Calculated properties

compound, space group, method, net magnetization [μB/atom]
rhombohedral V2O3, -, HISS, 0.80
TiRe3Pd10Cu2, No. 47, DFT (r2SCAN), 0.60